In2SeS (R3m, no. 160) was studied in HSE06@PBE, where its theoretical smallest direct gap equals 1.042 eV.

Within PBEsol+D3(BJ), ZnCdTe2 (P-4m2, no. 115) is found to have a theoretical smallest direct gap of 0.966 eV.

Within HSE06@PBE, HfSiO4 (P2) is found to have a theoretical smallest direct gap of 6.484 eV.

As measured, unstrained Si3N4 (γ, spinel, Fd-3m) has a band gap of 5.05 eV. Within r2SCAN meta-GGA, gamma-Si3N4 (Fd-3m) (-1% biaxial strain in the (001) plane) is found to have a theoretical smallest direct gap of 3.856 eV.

Within GW (G₀W₀@PBE), AgSbSe2 (P3m1, no. 156) is found to have a theoretical smallest direct gap of 0.702 eV.

Within HSE03, an atomically thin sheet of Sb6STe8 (under an in-plane biaxial strain of +2.4%) is found to have a theoretical smallest direct gap of 0.885 eV.

Within HSEsol, an atomically thin sheet of WTe2 (remark: doubtful: the step to a band edge, which was taken from another method's bands, may not hold here) is found to have a theoretical smallest direct gap of 1.757 eV.

orthorhombic TaLaO4 (+2.4% (001) biaxial strain) was studied in WC, where its theoretical smallest direct gap equals 3.264 eV.

Within PBE+U, AlScCu2O4 (C2/m, no. 12) is found to have a theoretical smallest direct gap of 2.193 eV.

Experiment gives unstrained AlSb (zincblende, F-43m) a smallest direct gap of 2.22 eV (298 K, electroreflectance). wurtzite AlSb (P63mc) (+2.25% biaxial strain in the (0001) plane, other dimensions held) was studied in optB88-vdW, where its theoretical smallest direct gap equals 0.783 eV.

Within HSE06@PBE, WCaBa2S6 (I4/m, no. 87) (-1% (001) biaxial strain) is found to have a theoretical smallest direct gap of 1.328 eV.

Within GGA-PBEsol, Mg4STe3 (P-4m2, no. 115) (+0.75% (001) biaxial strain) is found to have a theoretical smallest direct gap of 2.105 eV.